| Formula | Symmetry | Case | Method | Remark | Work function [eV] |
|---|---|---|---|---|---|
| SnPbSe2Te | R3m | isolated sheet, 2L | LDA | doubtful | 5.57 |
| CdNiTiTe4 | - | neutral Cd-on-Te antisite (next to 3 Ni and 3 Ti) in a sheet, 28-atom cell | PBE | doubtful | 4.62 |